Relaxed structures from a DFT study of interstitial F at the coincidence interface of Si-terminated NiSi2(111) with N-terminated TiN(111)

They can include metastable forms and reference structures, such as a clean host or a free molecule. Learned potentials proposed many of the starting structures, and made any amorphous part.

A periodic cell (FN48Ni36Si72Ti36), relaxed in r2SCAN with the first 45 atoms held:
193
Lattice="9.52 3.2978 0 -7.616 6.5957 0 -0.0159 -0.3525 24.9285" pbc="T T T"
Ti 0.306 1.656 19.233
Ti 2.287 3.661 19.218
Ti -0.454 4.377 19.205
Ti -3.348 4.911 19.335
Ti -6.318 5.461 19.349
Ti 3.211 0.944 19.36
Ti -2.504 2.222 19.355
Ti 8.033 2.756 19.421
Ti 5.094 3.204 19.421
Ti 4.212 5.913 19.357
Ti 1.45 6.527 19.365
Ti -1.447 7.036 19.392
N 1.895 2.041 20.399
N -0.888 2.814 20.391
N 1.159 4.834 20.39
N 4.813 1.485 20.456
N 6.697 3.858 20.46
N -1.688 5.34 20.525
N 0.177 7.631 20.457
N 0.099 0.089 20.561
N -3.789 3.319 20.61
N 3.753 4.257 20.557
N -4.71 5.871 20.609
N 3.059 7.093 20.62
Si -4.98 4.329 21.495
Si 1.004 1.163 21.707
Si -1.187 4.036 21.697
Si 2.369 4.491 21.696
Si 6.536 4.207 22.139
Si 0.58 7.601 22.135
Si -3.011 7.752 22.138
Ni -3.132 3.182 22.677
Ni -4.908 6.486 22.681
Ni 2.627 6.594 22.68
Ni 0.74 3.223 22.897
Ni 8.427 3.162 22.915
Ni 4.562 3.312 22.918
Ni -1.251 6.493 22.939
Si -1.142 2.089 23.432
Si 2.664 2.154 23.442
Si 0.696 5.419 23.445
Si 6.453 2.124 23.494
Si -3.08 5.336 23.52
Si 4.481 5.473 23.521
Si 2.723 8.744 23.526
Si -3.071 3.575 0.05
Si -4.915 6.858 0.051
Si 2.681 6.922 0.053
Si 0.774 3.585 0.174
Si 4.552 3.637 0.192
Si 8.437 3.591 0.186
Si -1.158 6.84 0.204
Ni 2.688 2.444 0.899
Ni -1.17 2.5 0.89
Ni 6.48 2.492 0.897
Ni -3.062 5.749 0.949
Ni 0.806 5.812 0.894
Ni 4.566 5.834 0.949
Ni 2.717 9.087 0.938
Si 0.763 1.398 1.645
Si -1.12 4.691 1.637
Si 2.68 4.675 1.636
Si -4.945 4.699 1.724
Si 6.471 4.698 1.663
Si -3.035 7.965 1.672
Si 0.789 7.999 1.653
Si -1.136 2.502 3.214
Si 2.691 2.486 3.223
Si 6.492 2.5 3.235
Si -3.05 5.793 3.25
Si 0.795 5.8 3.212
Si 4.602 5.829 3.248
Si 2.69 9.1 3.236
Ni -1.113 4.708 3.942
Ni 2.709 4.69 3.941
Ni 0.761 1.406 3.956
Ni -4.946 4.728 4.048
Ni 6.503 4.702 3.987
Ni -3.03 7.99 4.003
Ni 0.785 7.994 3.967
Si -3.013 3.607 4.734
Si 0.784 3.598 4.7
Si 4.622 3.611 4.765
Si 8.399 3.603 4.771
Si -4.973 6.938 4.813
Si -1.115 6.881 4.75
Si 2.683 6.888 4.757
Si -1.11 4.646 6.331
Si 2.737 4.7 6.275
Si -3.03 8.02 6.332
Si 0.788 7.971 6.302
Si 0.686 1.449 6.391
Si -4.965 4.769 6.354
Si 6.585 4.752 6.401
Ni 0.845 3.644 6.925
Ni 8.39 3.51 7.038
Ni 4.642 3.615 7.049
Ni -3.072 3.676 6.969
Ni -1.116 6.881 7.025
Ni 2.697 6.876 7.046
Ni -4.979 6.983 7.123
Si 0.773 5.793 7.818
Si 4.61 5.793 7.842
Si -3.047 5.882 7.8
Si 6.487 2.483 7.872
Si 2.732 2.597 7.898
Si 2.672 9.074 7.881
Ni -1.115 2.519 8.297
Si 0.829 3.629 9.175
Si -3 3.718 9.188
Si 8.356 3.572 9.373
Si 2.69 6.849 9.413
Si -1.128 6.939 9.399
Si 4.641 3.658 9.496
Si -5.101 7.163 9.545
Ni 0.825 5.818 10.025
Ni 6.484 2.463 10.119
Ni 4.711 5.853 10.135
Ni -3.091 6.018 10.054
Ni 0.422 1.662 10.203
Ni 2.705 2.794 10.211
Ni 2.608 9.013 10.175
Si -4.856 4.771 10.511
Si -1.591 2.537 10.686
Si 4.576 1.563 11.204
Si 0.566 7.873 11.199
F -0.27 4.888 11.336
Si 6.44 4.217 11.439
Si -1.931 4.845 11.524
Si 2.324 3.775 12.236
Si 0.389 1.619 12.33
Si -6.214 5.465 12.343
Si 4.305 6.037 12.289
N 4.752 1.563 13
N 0.204 7.636 12.968
N 0.232 0.004 13.142
N 6.686 3.824 13.14
N 3.788 4.457 13.081
N 3.081 7.14 13.102
N 1.893 2.223 13.156
N 1.202 4.785 13.234
N -1.875 5.336 13.17
N -0.773 2.56 13.282
N -3.845 3.174 13.287
N -4.805 5.963 13.277
Ti -0.187 5.971 14.142
Ti 6.418 2.066 14.167
Ti -3.123 6.517 14.189
Ti -2.165 3.683 14.284
Ti -1.271 0.969 14.375
Ti 3.628 2.642 14.358
Ti 5.471 4.805 14.415
Ti 1.603 8.177 14.369
Ti 1.717 0.529 14.531
Ti 0.681 3.283 14.463
Ti -4.949 4.35 14.523
Ti 2.604 5.47 14.481
N -1.489 7.059 15.473
N 3.314 1.019 15.599
N 0.376 1.572 15.643
N -2.481 2.1 15.604
N 7.982 2.654 15.575
N 5.165 3.174 15.584
N 2.332 3.775 15.62
N -0.574 4.355 15.555
N -3.372 4.873 15.593
N 1.322 6.556 15.575
N -6.286 5.442 15.656
N 4.203 5.965 15.669
Ti 4.846 1.554 16.825
Ti 2.012 2.128 16.846
Ti -0.884 2.659 16.827
Ti 1.033 4.912 16.812
Ti -1.824 5.43 16.76
Ti 0.101 7.635 16.823
Ti 0.082 -0.082 16.869
Ti -3.747 3.202 16.869
Ti 6.722 3.75 16.85
Ti 3.898 4.334 16.873
Ti -4.643 5.971 16.866
Ti 2.938 7.107 16.883
N 0.711 3.237 17.994
N -2.14 3.808 18.043
N 1.656 0.47 18.067
N -1.249 1.034 18.082
N 6.431 2.117 18.139
N 3.61 2.62 18.083
N -4.988 4.331 18.111
N 5.471 4.848 18.12
N 2.642 5.424 18.066
N -0.207 6.021 18.059
N -3.053 6.522 18.096
N 1.649 8.193 18.115

A periodic cell (FN48Ni36Si72Ti36), relaxed in r2SCAN with the first 45 atoms held:
193
Lattice="9.52 3.2978 0 -7.616 6.5957 0 -0.0159 -0.3525 24.9285" pbc="T T T"
Ti 0.306 1.656 19.233
Ti 2.287 3.661 19.218
Ti -0.454 4.377 19.205
Ti -3.348 4.911 19.335
Ti -6.318 5.461 19.349
Ti 3.211 0.944 19.36
Ti -2.504 2.222 19.355
Ti 8.033 2.756 19.421
Ti 5.094 3.204 19.421
Ti 4.212 5.913 19.357
Ti 1.45 6.527 19.365
Ti -1.447 7.036 19.392
N 1.895 2.041 20.399
N -0.888 2.814 20.391
N 1.159 4.834 20.39
N 4.813 1.485 20.456
N 6.697 3.858 20.46
N -1.688 5.34 20.525
N 0.177 7.631 20.457
N 0.099 0.089 20.561
N -3.789 3.319 20.61
N 3.753 4.257 20.557
N -4.71 5.871 20.609
N 3.059 7.093 20.62
Si -4.98 4.329 21.495
Si 1.004 1.163 21.707
Si -1.187 4.036 21.697
Si 2.369 4.491 21.696
Si 6.536 4.207 22.139
Si 0.58 7.601 22.135
Si -3.011 7.752 22.138
Ni -3.132 3.182 22.677
Ni -4.908 6.486 22.681
Ni 2.627 6.594 22.68
Ni 0.74 3.223 22.897
Ni 8.427 3.162 22.915
Ni 4.562 3.312 22.918
Ni -1.251 6.493 22.939
Si -1.142 2.089 23.432
Si 2.664 2.154 23.442
Si 0.696 5.419 23.445
Si 6.453 2.124 23.494
Si -3.08 5.336 23.52
Si 4.481 5.473 23.521
Si 2.723 8.744 23.526
Si -3.088 3.559 0.052
Si -4.925 6.842 0.054
Si 2.666 6.91 0.056
Si 0.757 3.564 0.174
Si 4.534 3.617 0.192
Si 8.42 3.575 0.187
Si -1.174 6.819 0.206
Ni 2.669 2.424 0.903
Ni -1.19 2.48 0.893
Ni 6.463 2.47 0.894
Ni 0.79 5.79 0.893
Ni 2.699 9.078 0.942
Ni -3.076 5.725 0.957
Ni 4.542 5.811 0.952
Si -1.134 4.666 1.646
Si 2.657 4.65 1.647
Si 0.772 7.976 1.649
Si 0.742 1.385 1.662
Si -4.969 4.678 1.722
Si 6.449 4.675 1.662
Si -3.054 7.943 1.672
Si -1.166 2.468 3.219
Si 2.658 2.454 3.232
Si 6.463 2.463 3.232
Si 0.765 5.759 3.213
Si 2.656 9.08 3.241
Si -3.081 5.755 3.258
Si 4.562 5.79 3.252
Ni 0.727 1.39 3.986
Ni 2.668 4.649 3.957
Ni -4.992 4.691 4.043
Ni -1.138 4.663 3.957
Ni 6.468 4.66 3.984
Ni -3.06 7.953 4
Ni 0.758 7.952 3.956
Si -3.055 3.567 4.72
Si -1.145 6.841 4.743
Si 0.75 3.571 4.772
Si 4.583 3.573 4.77
Si 8.366 3.56 4.764
Si 2.644 6.843 4.774
Si -5.008 6.903 4.81
Si -5.032 4.722 6.343
Si 2.679 4.653 6.298
Si 0.748 7.906 6.29
Si -3.081 7.978 6.331
Si 0.635 1.436 6.434
Si -1.151 4.6 6.353
Si 6.541 4.706 6.396
Ni -3.142 3.636 6.941
Ni 8.354 3.445 7.02
Ni 0.799 3.637 7.035
Ni -1.158 6.835 7.009
Ni 4.587 3.573 7.05
Ni 2.641 6.819 7.074
Ni -5.028 6.944 7.11
Si 6.432 2.442 7.846
Si -3.098 5.833 7.786
Si 2.661 2.559 7.941
Si 4.546 5.741 7.853
Si 0.722 5.766 7.931
Si 2.645 9.005 7.877
Ni -1.149 2.461 8.218
Si -3.09 3.641 9.143
Si 8.365 3.344 9.323
Si -1.204 6.893 9.331
Si 0.669 3.602 9.366
Si 4.583 3.575 9.486
Si 2.551 6.703 9.503
Si -5.13 7.065 9.516
Ni -3.142 5.968 10.037
Ni 6.443 2.382 10.109
Ni 4.635 5.759 10.135
Ni 0.447 1.486 10.191
Ni 2.668 2.688 10.234
Ni 0.519 5.728 10.22
Ni 2.585 8.879 10.171
Si -1.586 2.217 10.427
Si -4.867 4.68 10.52
Si 4.545 1.507 11.219
Si 0.496 7.794 11.254
F -1.66 3.655 11.426
Si 6.378 4.153 11.437
Si -1.445 5.388 11.42
Si 2.301 3.778 12.213
Si 0.382 1.597 12.324
Si -6.213 5.457 12.336
Si 4.31 6.034 12.29
N 4.761 1.567 13.008
N 0.196 7.679 13.033
N 0.237 -0.008 13.147
N 1.894 2.222 13.149
N 6.675 3.823 13.141
N 3.77 4.453 13.071
N -1.774 5.425 13.123
N 3.08 7.137 13.11
N 1.158 4.791 13.173
N -0.747 2.528 13.308
N -3.837 3.178 13.278
N -4.8 5.965 13.267
Ti 6.417 2.078 14.188
Ti -2.155 3.723 14.235
Ti -0.164 5.982 14.189
Ti -3.105 6.519 14.179
Ti -1.278 0.979 14.379
Ti 3.619 2.642 14.351
Ti 5.468 4.815 14.418
Ti 1.619 8.183 14.386
Ti 1.721 0.531 14.526
Ti 0.688 3.284 14.454
Ti -4.939 4.356 14.514
Ti 2.601 5.475 14.459
N -0.572 4.356 15.547
N -1.486 7.069 15.49
N 3.32 1.022 15.595
N 0.382 1.573 15.644
N -2.476 2.115 15.588
N 7.988 2.662 15.584
N 5.162 3.182 15.584
N 2.331 3.779 15.611
N -3.355 4.877 15.573
N 1.335 6.561 15.588
N -6.275 5.447 15.657
N 4.201 5.971 15.661
Ti 4.847 1.562 16.828
Ti 2.015 2.13 16.845
Ti -0.881 2.664 16.82
Ti 1.037 4.915 16.808
Ti -1.82 5.432 16.758
Ti 0.107 7.64 16.834
Ti 0.087 -0.077 16.875
Ti -3.738 3.207 16.854
Ti 6.723 3.756 16.857
Ti 3.899 4.336 16.865
Ti -4.63 5.973 16.854
Ti 2.94 7.106 16.878
N 0.713 3.239 17.992
N -2.139 3.81 18.04
N 1.662 0.47 18.065
N -1.247 1.038 18.08
N 6.433 2.121 18.14
N 3.611 2.624 18.082
N -4.984 4.332 18.106
N 5.47 4.854 18.115
N 2.643 5.426 18.065
N -0.204 6.021 18.061
N -3.05 6.524 18.095
N 1.655 8.194 18.117

A periodic cell (FN48Ni36Si72Ti36), relaxed in r2SCAN with the first 45 atoms held:
193
Lattice="9.52 3.2978 0 -7.616 6.5957 0 -0.0159 -0.3525 24.9285" pbc="T T T"
Ti 0.306 1.656 19.233
Ti 2.287 3.661 19.218
Ti -0.454 4.377 19.205
Ti -3.348 4.911 19.335
Ti -6.318 5.461 19.349
Ti 3.211 0.944 19.36
Ti -2.504 2.222 19.355
Ti 8.033 2.756 19.421
Ti 5.094 3.204 19.421
Ti 4.212 5.913 19.357
Ti 1.45 6.527 19.365
Ti -1.447 7.036 19.392
N 1.895 2.041 20.399
N -0.888 2.814 20.391
N 1.159 4.834 20.39
N 4.813 1.485 20.456
N 6.697 3.858 20.46
N -1.688 5.34 20.525
N 0.177 7.631 20.457
N 0.099 0.089 20.561
N -3.789 3.319 20.61
N 3.753 4.257 20.557
N -4.71 5.871 20.609
N 3.059 7.093 20.62
Si -4.98 4.329 21.495
Si 1.004 1.163 21.707
Si -1.187 4.036 21.697
Si 2.369 4.491 21.696
Si 6.536 4.207 22.139
Si 0.58 7.601 22.135
Si -3.011 7.752 22.138
Ni -3.132 3.182 22.677
Ni -4.908 6.486 22.681
Ni 2.627 6.594 22.68
Ni 0.74 3.223 22.897
Ni 8.427 3.162 22.915
Ni 4.562 3.312 22.918
Ni -1.251 6.493 22.939
Si -1.142 2.089 23.432
Si 2.664 2.154 23.442
Si 0.696 5.419 23.445
Si 6.453 2.124 23.494
Si -3.08 5.336 23.52
Si 4.481 5.473 23.521
Si 2.723 8.744 23.526
Si -3.079 3.538 0.051
Si -4.922 6.817 0.057
Si 2.669 6.884 0.055
Si 0.765 3.536 0.176
Si 8.427 3.549 0.19
Si 4.542 3.593 0.192
Si -1.171 6.793 0.207
Ni 2.682 2.394 0.905
Ni 6.469 2.443 0.896
Ni -1.181 2.455 0.9
Ni 0.794 5.76 0.895
Ni 4.553 5.787 0.947
Ni 2.704 9.039 0.948
Ni -3.075 5.696 0.959
Si 2.669 4.623 1.638
Si 0.753 1.348 1.655
Si -4.96 4.644 1.735
Si -1.132 4.64 1.654
Si 6.457 4.646 1.662
Si -3.043 7.908 1.681
Si 0.773 7.942 1.659
Si -1.152 2.42 3.226
Si 2.678 2.396 3.232
Si 6.471 2.413 3.235
Si 0.774 5.711 3.217
Si 4.58 5.743 3.247
Si 2.664 9.014 3.249
Si -3.073 5.701 3.264
Ni 2.691 4.599 3.941
Ni 0.747 1.319 3.972
Ni -1.134 4.62 3.971
Ni 6.479 4.613 3.983
Ni -3.041 7.891 4.015
Ni 0.754 7.897 3.974
Ni -4.979 4.63 4.066
Si -3.04 3.512 4.748
Si 0.768 3.51 4.722
Si 4.602 3.511 4.764
Si 8.376 3.507 4.759
Si -4.99 6.839 4.824
Si -1.138 6.781 4.8
Si 2.648 6.787 4.774
Si 2.714 4.576 6.274
Si 0.739 7.836 6.313
Si -3.042 7.879 6.35
Si 0.662 1.333 6.409
Si -1.133 4.519 6.374
Si -5.003 4.637 6.373
Si 6.556 4.626 6.388
Ni 8.359 3.381 7.014
Ni -3.111 3.541 6.983
Ni 0.84 3.529 6.952
Ni 4.625 3.477 7.041
Ni -1.148 6.749 7.103
Ni 2.637 6.737 7.069
Ni -4.994 6.848 7.133
Si 4.564 5.651 7.826
Si 6.468 2.349 7.893
Si 2.717 2.468 7.904
Si 0.709 5.648 7.906
Si -3.071 5.728 7.86
Si 2.633 8.947 7.867
Ni -1.094 2.37 8.255
Si -3.078 3.532 9.207
Si 0.814 3.483 9.209
Si 8.338 3.455 9.334
Si 2.544 6.646 9.446
Si 4.631 3.506 9.469
Si -5.134 7.012 9.519
Si -1.207 6.792 9.571
Ni 6.494 2.404 10.141
Ni 4.581 5.666 10.092
Ni -3.206 5.873 10.128
Ni 2.513 8.835 10.148
Ni 0.488 1.451 10.183
Ni 2.716 2.653 10.222
Ni 0.68 5.607 10.161
Si -4.992 4.581 10.395
Si -1.399 2.501 10.575
Si 4.607 1.484 11.231
F -1.035 3.985 11.204
Si 0.506 7.725 11.224
Si 6.483 4.27 11.391
Si 2.312 3.782 12.191
Si 4.264 6.031 12.234
Si 0.398 1.594 12.322
Si -3.411 5.024 12.264
Si -6.269 5.422 12.284
N 4.761 1.574 13.032
N 0.187 7.64 12.996
N 0.265 -0.015 13.141
N 1.904 2.226 13.132
N -3.799 3.366 13.089
N 6.687 3.873 13.109
N 3.781 4.478 13.063
N 1.143 4.798 13.127
N 3.071 7.132 13.108
N -1.986 5.38 13.207
N -4.733 5.911 13.153
N -0.764 2.535 13.279
Ti -0.252 5.946 14.055
Ti 6.417 2.114 14.172
Ti 3.628 2.677 14.338
Ti -2.075 3.698 14.325
Ti -1.266 0.965 14.367
Ti 0.696 3.281 14.437
Ti 5.487 4.848 14.393
Ti 2.582 5.478 14.447
Ti -3.064 6.623 14.37
Ti 1.593 8.169 14.371
Ti 1.75 0.536 14.507
Ti -4.981 4.35 14.566
N -0.566 4.368 15.541
N -1.468 7.085 15.505
N 3.308 1.053 15.625
N 0.398 1.57 15.625
N -2.475 2.11 15.591
N 7.989 2.663 15.576
N 5.174 3.215 15.564
N 2.327 3.79 15.597
N -3.38 4.881 15.627
N -6.279 5.455 15.64
N 4.204 5.973 15.636
N 1.311 6.557 15.558
Ti 4.843 1.581 16.841
Ti 2.026 2.139 16.829
Ti -0.884 2.663 16.81
Ti 6.738 3.767 16.846
Ti 3.896 4.364 16.839
Ti 1.018 4.914 16.791
Ti -1.818 5.429 16.785
Ti 0.091 7.64 16.819
Ti 0.096 -0.087 16.853
Ti -3.747 3.208 16.868
Ti -4.65 5.983 16.883
Ti 2.962 7.112 16.872
N 0.715 3.24 17.988
N -2.135 3.804 18.043
N 1.657 0.479 18.065
N -1.241 1.033 18.078
N 6.435 2.128 18.138
N 3.607 2.639 18.084
N -4.987 4.333 18.112
N 5.47 4.854 18.111
N 2.636 5.427 18.057
N -0.203 6.024 18.063
N -3.05 6.535 18.096
N 1.652 8.196 18.109

A periodic cell (N48Ni36Si72Ti36), relaxed in r2SCAN with the first 45 atoms held:
192
Lattice="9.52 3.2978 0 -7.616 6.5957 0 -0.0159 -0.3525 24.9285" pbc="T T T"
Ti 0.306 1.656 19.233
Ti 2.287 3.661 19.218
Ti -0.454 4.377 19.205
Ti -3.348 4.911 19.335
Ti -6.318 5.461 19.349
Ti 3.211 0.944 19.36
Ti -2.504 2.222 19.355
Ti 8.033 2.756 19.421
Ti 5.094 3.204 19.421
Ti 4.212 5.913 19.357
Ti 1.45 6.527 19.365
Ti -1.447 7.036 19.392
N 1.895 2.041 20.399
N -0.888 2.814 20.391
N 1.159 4.834 20.39
N 4.813 1.485 20.456
N 6.697 3.858 20.46
N -1.688 5.34 20.525
N 0.177 7.631 20.457
N 0.099 0.089 20.561
N -3.789 3.319 20.61
N 3.753 4.257 20.557
N -4.71 5.871 20.609
N 3.059 7.093 20.62
Si -4.98 4.329 21.495
Si 1.004 1.163 21.707
Si -1.187 4.036 21.697
Si 2.369 4.491 21.696
Si 6.536 4.207 22.139
Si 0.58 7.601 22.135
Si -3.011 7.752 22.138
Ni -3.132 3.182 22.677
Ni -4.908 6.486 22.681
Ni 2.627 6.594 22.68
Ni 0.74 3.223 22.897
Ni 8.427 3.162 22.915
Ni 4.562 3.312 22.918
Ni -1.251 6.493 22.939
Si -1.142 2.089 23.432
Si 2.664 2.154 23.442
Si 0.696 5.419 23.445
Si 6.453 2.124 23.494
Si -3.08 5.336 23.52
Si 4.481 5.473 23.521
Si 2.723 8.744 23.526
Si -3.074 3.535 0.053
Si -4.916 6.813 0.06
Si 2.674 6.882 0.059
Si 0.772 3.53 0.178
Si 8.436 3.546 0.194
Si 4.548 3.591 0.195
Si -1.163 6.791 0.209
Ni 2.689 2.389 0.911
Ni 6.476 2.443 0.902
Ni -1.174 2.45 0.906
Ni 0.8 5.755 0.896
Ni -3.065 5.693 0.963
Ni 4.56 5.785 0.955
Ni 2.713 9.036 0.959
Si 2.676 4.618 1.645
Si 0.761 1.345 1.669
Si -4.948 4.64 1.746
Si -1.124 4.635 1.663
Si 6.465 4.645 1.677
Si -3.034 7.904 1.689
Si 0.781 7.937 1.663
Si -1.14 2.413 3.237
Si 2.691 2.387 3.242
Si 6.485 2.41 3.246
Si 0.785 5.698 3.221
Si -3.056 5.693 3.271
Si 4.594 5.738 3.259
Si 2.68 9.007 3.264
Ni 2.701 4.589 3.949
Ni 0.76 1.317 3.995
Ni -1.119 4.609 3.982
Ni 6.493 4.613 4.008
Ni -3.025 7.883 4.026
Ni 0.766 7.882 3.977
Ni -4.954 4.624 4.084
Si -3.021 3.508 4.786
Si 0.783 3.505 4.751
Si 4.613 3.504 4.774
Si 8.39 3.492 4.767
Si -4.973 6.833 4.841
Si -1.124 6.77 4.813
Si 2.667 6.777 4.774
Si 2.727 4.561 6.288
Si 0.757 7.804 6.318
Si 0.661 1.33 6.444
Si -1.118 4.504 6.386
Si -4.971 4.624 6.396
Si 6.583 4.621 6.422
Si -3.031 7.871 6.364
Ni 8.371 3.336 7.015
Ni -3.08 3.542 7.041
Ni 0.847 3.533 6.995
Ni 4.634 3.466 7.047
Ni -1.133 6.725 7.12
Ni 2.669 6.721 7.059
Ni -4.982 6.843 7.151
Si 4.598 5.641 7.84
Si 6.473 2.326 7.896
Si 2.703 2.469 7.926
Si -3.057 5.729 7.881
Si 0.745 5.651 7.921
Si 2.652 8.924 7.865
Ni -1.075 2.302 8.194
Si 8.318 3.421 9.346
Si 0.713 3.505 9.292
Si -2.975 3.593 9.304
Si 2.609 6.619 9.423
Si 4.617 3.475 9.468
Si -5.118 7.008 9.534
Si -1.169 6.695 9.597
Ni 6.464 2.317 10.135
Ni 4.659 5.64 10.107
Ni 2.522 8.82 10.143
Ni 0.494 1.438 10.183
Ni 2.692 2.643 10.227
Ni 0.746 5.615 10.182
Ni -3.195 5.851 10.152
Si -4.988 4.557 10.392
Si -1.481 2.321 10.525
Si 4.588 1.459 11.24
Si 0.507 7.727 11.231
Si 6.401 4.171 11.379
Si 2.308 3.789 12.182
Si 4.267 6.027 12.234
Si 0.391 1.612 12.309
Si -3.401 4.996 12.259
Si -6.269 5.421 12.28
N 4.754 1.566 13.035
N 0.186 7.646 13
N 0.266 -0.007 13.129
N 1.9 2.229 13.125
N -3.803 3.359 13.094
N 6.672 3.859 13.102
N 3.776 4.477 13.059
N 1.139 4.804 13.112
N -4.728 5.903 13.146
N 3.07 7.13 13.104
N -0.775 2.563 13.237
N -1.965 5.362 13.176
Ti -0.253 5.946 14.044
Ti 6.415 2.112 14.179
Ti -1.269 0.97 14.346
Ti 3.622 2.674 14.336
Ti -2.076 3.693 14.317
Ti 0.696 3.284 14.432
Ti 5.487 4.848 14.392
Ti 2.578 5.48 14.444
Ti -3.064 6.613 14.361
Ti 1.595 8.177 14.37
Ti 1.748 0.539 14.496
Ti -4.984 4.351 14.563
N -0.566 4.368 15.536
N -1.469 7.081 15.501
N 3.309 1.05 15.618
N 0.394 1.573 15.613
N -2.474 2.109 15.585
N 7.987 2.669 15.569
N 5.171 3.214 15.562
N 2.325 3.792 15.592
N -3.379 4.88 15.62
N -6.28 5.457 15.636
N 4.202 5.973 15.634
N 1.31 6.56 15.556
Ti 0.095 -0.084 16.846
Ti 4.843 1.579 16.838
Ti 2.024 2.14 16.823
Ti -0.886 2.663 16.805
Ti 6.738 3.768 16.842
Ti 3.893 4.363 16.837
Ti 1.019 4.914 16.789
Ti -1.818 5.429 16.781
Ti 0.09 7.641 16.816
Ti -3.747 3.209 16.863
Ti -4.652 5.985 16.877
Ti 2.962 7.114 16.872
N 0.714 3.24 17.985
N -2.136 3.803 18.042
N 1.657 0.479 18.063
N -1.241 1.034 18.076
N 6.434 2.129 18.136
N 3.606 2.638 18.081
N -4.987 4.334 18.11
N 5.469 4.854 18.109
N 2.636 5.428 18.056
N -0.203 6.025 18.061
N -3.051 6.535 18.094
N 1.652 8.198 18.106
